Task: estimate the PBEsol with a finer k-mesh on r2SCAN+rVV10 geometries result for the Co/o-Hf0.5Zr0.5O2/Co stack in short circuit ((111)-oriented Pca2_1 film, (0001)-oriented metal) (6 cation planes thick, ordered alloy, hcp Co strained to fit the film, abrupt single-domain model, polarization counted from cubic fluorite) (remark: the same calculation in r2SCAN+rVV10 missed its lab check; includes any change in the interface's bonding).
Answer: ΔφBn on switching P from pointing toward the electrode to pointing away from it 0.02 eV

Task: estimate the RPBE on r2SCAN+rVV10 geometries result for a shorted capacitor of tetragonal (P4mm) BaTiO3 (001) between Pt(001) electrodes (25 cation planes thick, ending in TiO2, fcc Pt strained to fit the film, abrupt single-domain model) (remark: the same calculation in r2SCAN+rVV10 missed its lab check; carriers spilled into the film in r2SCAN+rVV10, so barriers and fields reflect a pinned band edge, not the interface; includes any change in the interface's bonding).
Answer: ΔφBn on switching P from pointing toward the electrode to pointing away from it 0.52 eV